First-principles data

When the reaction Ru(Me-amd)2(CO)2* → Ru(Me-amd)(CO)2* + Me-amd* on Ru(10-15) (Me-amd: N,N'-dimethylacetamidinate) is calculated with RPBE//rev-vdW-DF2 (remark: this method puts whole depositions too far uphill), the reaction energy with each species adsorbed separately is -2.07 eV.
We ran optB88-vdW//r2SCAN+rVV10 on the reaction aniline → NHPh* + H* (by N-H scission, with the H going to the surface's O) on Mo(110)-(2×1)-O (0.5 ML, threefold hollow sites) (1.12 nm² of surface per supercell) (remark: not checked against measurements) and found that its E(adsorbed products) − E(separated reactants), with the surface annealed is -0.84 eV.